Calculated properties

Fe2Ir in Cmcm | r2SCAN | ΔHf -0.16 eV/atom
CdGa2SiN4 in I-42m | r2SCAN | ΔHf -0.64 eV/atom